First-principles data

rock-salt indium monotelluride / r²SCAN / resistivity at 300 K of a square wire 8 nm wide in r2SCAN 35.2 μΩ cm
Sc2O (space group I41/amd, no. 141) / r²SCAN / resistivity at 300 K of a square wire 8 nm wide in r2SCAN 56.2 μΩ cm
strontium digallide (space group P6/mmm, no. 191) / r²SCAN / resistivity at 300 K of a square wire 8 nm wide in r2SCAN 39.1 μΩ cm
YAuSi (space group P-6m2, no. 187) / r²SCAN / resistivity at 300 K of a square wire 8 nm wide in r2SCAN 46.9 μΩ cm
Sc2PbC MAX phase / r²SCAN / resistivity at 300 K of a square wire 8 nm wide in r2SCAN 27.9 μΩ cm
LuMgIn2 (space group P4/mmm, no. 123) / r²SCAN / resistivity at 300 K of a square wire 8 nm wide in r2SCAN 25.7 μΩ cm
Mg2Rh3Al2 (space group I4/mmm, no. 139) / r²SCAN / resistivity at 300 K of a square wire 8 nm wide in r2SCAN 29.8 μΩ cm
V3IrB4 (space group P-6m2, no. 187) / r²SCAN / resistivity at 300 K of a square wire 8 nm wide in r2SCAN 37.3 μΩ cm